Computed values

With PBEsol, we obtain for In₄N₃P (Cm, no. 8) an atomic volume of 17.6 A^3/atom.
Calculations on B1 CaO (+2.4% [110] uniaxial strain) with PBEsol yield a strain energy Es of 4.466 meV atom⁻¹ and a uniaxial tensile stress (negative in compression) of 4.403 GPa.
Calculations on LaSr3Pd (I4mm) with PET-MAD-S 1.6 (machine-learned potential) yield a formation energy from the elements of -0.18 eV/atom.
With r2SCAN, we obtain for V₂NbGa₂ (P4/mbm, no. 127) an atomic volume of 14.9 A^3/atom.